At the r²SCAN level, ordered In0.25Al0.75 (No. 194) (remark: doubtful) shows a density of states within about 0.2 eV of the Fermi energy of 0.360 states/eV per atom.